DFT results

When monoclinic Au2ZnSnSTe3 in Cm is calculated with optB88-vdW, the density of states within about 0.2 eV of the Fermi energy is 0.309 states/eV per atom.
When tetragonal CaPtGeH in P4/nmm is calculated with DFT-r2SCAN, the density of states within about 0.2 eV of the Fermi energy is 0.395 states/eV per atom.
When Sc2GaAl3 in Pmm2 is calculated with GAM, the density of states within about 0.2 eV of the Fermi energy is 0.342 states/eV per atom.
We ran TASK on CsCl-type RuSi (-2.4% [111] uniaxial strain) and found that its density of states within about 0.2 eV of the Fermi energy is 0.073 states/eV per atom.
We ran DFT-HSE06 on TaRuCo in P63/mmc (+1.5% uniaxial strain along [0001]) and found that its density of states within about 0.2 eV of the Fermi energy is 0.367 states/eV per atom, its energy relative to the unstrained structure is 4.034 meV/atom and its uniaxial stress (tension positive) is 6.123 GPa.
We ran HSE12s+SOC on YCuNiP2 in I-4m2 (on the lattice of CaCuNiP2) and found that its density of states within about 0.2 eV of the Fermi energy is 0.205 states/eV per atom.
When rhombohedral Al3B2P4Sb in R3m (at the lattice parameters of Al3B2As4Sb) is calculated with DFT-PBEsol, the density of states within about 0.2 eV of the Fermi energy is 0.153 states/eV per atom.
When TiCu2 in Cmcm is calculated with DFT (LDA), the density of states within about 0.2 eV of the Fermi energy is 0.549 states/eV per atom.
When CuPt-ordered Ga2AsSb (biaxial ε_∥ = +1.5%, (0001) plane) is calculated with DFT-r2SCAN, the density of states within about 0.2 eV of the Fermi energy is 0.019 states/eV per atom, the energy relative to the unstrained structure is 4.853 meV/atom and the mean biaxial stress (tension positive) is 1.951 GPa.
We ran vdW-DF2 on orthorhombic LuSi in Cmcm and found that its density of states within about 0.2 eV of the Fermi energy is 0.475 states/eV per atom and its mean Fermi velocity ⟨v_F⟩ is 4.792 10⁵ m/s.
When Nb in Fddd is calculated with DFT (LDA), the density of states within about 0.2 eV of the Fermi energy is 1.127 states/eV per atom and the mean Fermi velocity ⟨v_F⟩ is 5.620 10⁵ m/s.
When Sr2Ir3Ag in R-3m is calculated with HISS, the density of states within about 0.2 eV of the Fermi energy is 0.706 states/eV per atom.
We ran DFT-HSE06 on rhombohedral V4Cr in R-3m and found that its density of states within about 0.2 eV of the Fermi energy is 0.915 states/eV per atom.
We ran PBEsol+SOC on PtCu2Al in P4/mmm and found that its density of states within about 0.2 eV of the Fermi energy is 0.397 states/eV per atom and its mean Fermi velocity ⟨v_F⟩ is 6.282 10⁵ m/s.
We ran HISS on tetragonal BaPt2As2 in I4/mmm and found that its density of states within about 0.2 eV of the Fermi energy is 0.368 states/eV per atom.
We ran DFT (LDA) on tetragonal Ag2Cu2InSn in I4mm (at the lattice parameters of Pd2Cu2InSn) and found that its density of states within about 0.2 eV of the Fermi energy is 0.298 states/eV per atom.
We ran DFT (LDA) on orthorhombic ReTiB2 in Amm2 and found that its density of states within about 0.2 eV of the Fermi energy is 0.431 states/eV per atom and its mean Fermi velocity ⟨v_F⟩ is 4.619 10⁵ m/s.
We ran r2SCAN+D3(BJ)-ATM on tetragonal BaLa3Pd in I4mm and found that its density of states within about 0.2 eV of the Fermi energy is 1.625 states/eV per atom.
We ran WC on cubic HfPdZn2 in F-43m and found that its density of states within about 0.2 eV of the Fermi energy is 0.389 states/eV per atom and its mean Fermi velocity ⟨v_F⟩ is 4.888 10⁵ m/s.
We ran DFT-PBEsol on tetragonal AgNiP in P4/nmm and found that its density of states within about 0.2 eV of the Fermi energy is 0.690 states/eV per atom, its Drude ħω_p (rms average over x, y and z) is 5.535 eV, its ħω_p,ab is 5.871 eV, its ħω_p,c is 4.793 eV, its direction-averaged ρλ is 8.092 10⁻¹⁶ Ω m² and its (ρλ)_ab is 7.296 10⁻¹⁶ Ω m².
We ran DFT-HSE06 on tetragonal Pt8NiPd in P4/m and found that its density of states within about 0.2 eV of the Fermi energy is 0.494 states/eV per atom, its spin polarization near the Fermi level is -40.12 % and its highest spin magnetic moment among all atomic sites is 1.475 μB.
We ran PBEsol+SOC on CrB-type YSi in Cmcm and found that its density of states within about 0.2 eV of the Fermi energy is 0.543 states/eV per atom and its mean Fermi velocity ⟨v_F⟩ is 4.274 10⁵ m/s.
We ran WC on rhombohedral BaCuGe2 in R-3m (remark: doubtful: the average over energy may be far from the value at the Fermi level itself, and can even change the other way) and found that its density of states within about 0.2 eV of the Fermi energy is 0.356 states/eV per atom.
When Sc3Si2 in P4/mbm is calculated with DFT-r2SCAN, the density of states within about 0.2 eV of the Fermi energy is 0.930 states/eV per atom.
We ran DFT-r2SCAN on tetragonal CoNi2Ga in P4/mmm (-3% [001] uniaxial strain) and found that its density of states within about 0.2 eV of the Fermi energy is 0.600 states/eV per atom, its mean Fermi velocity ⟨v_F⟩ is 2.854 10⁵ m/s, its spin polarization near the Fermi level is -62.94 %, its highest spin magnetic moment among all atomic sites is 1.798 μB, its energy relative to the unstrained structure is 4.349 meV/atom and its uniaxial stress (tension positive) is -3.773 GPa.
We ran PBEsol+D3(BJ) on AgGa2Ge in P4/mmm and found that its density of states within about 0.2 eV of the Fermi energy is 0.346 states/eV per atom.
When orthorhombic NiAgCu3 in Imm2 (biaxially strained by +3% in the (001) plane, cell otherwise fixed) is calculated with MS1, the density of states within about 0.2 eV of the Fermi energy is 0.476 states/eV per atom.
When tetragonal Sn3Si7 in I-4m2 (1 GPa) is calculated with LAK, the density of states within about 0.2 eV of the Fermi energy is 0.087 states/eV per atom.
We ran DFT-HSE06 on trigonal Ta6CN2 in P-31m and found that its density of states within about 0.2 eV of the Fermi energy is 0.259 states/eV per atom, its Voigt–Reuss–Hill shear modulus is 147.8 GPa, its Young's modulus E in the Hill approximation is 381.5 GPa, its second-order elastic constant C11 is 485.2 GPa, its second-order elastic constant C12 is 210.8 GPa and its second-order elastic constant C13 is 204.0 GPa.
We ran r2SCAN+rVV10 on NbRuIrCo in Pmmm (+1.6% biaxial strain in the (001) plane, other dimensions held) and found that its density of states within about 0.2 eV of the Fermi energy is 0.790 states/eV per atom, its mean Fermi velocity ⟨v_F⟩ is 4.181 10⁵ m/s, its energy relative to the unstrained structure is 14.21 meV/atom and its mean biaxial stress (tension positive) is 9.980 GPa.
We ran DFT-PBEsol on MgZrPdAl in F-43m and found that its density of states within about 0.2 eV of the Fermi energy is 0.446 states/eV per atom, its mean Fermi velocity ⟨v_F⟩ is 4.994 10⁵ m/s, its Voigt–Reuss–Hill shear modulus is 34.79 GPa, its Young's modulus E in the Hill approximation is 94.38 GPa, its second-order elastic constant C11 is 125.3 GPa and its second-order elastic constant C12 is 101.8 GPa.
We ran DFT (LDA) on W4Cu in I4/m (remark: doubtful: the average over energy may be far from the value at the Fermi level itself, and can even change the other way) and found that its density of states within about 0.2 eV of the Fermi energy is 0.726 states/eV per atom.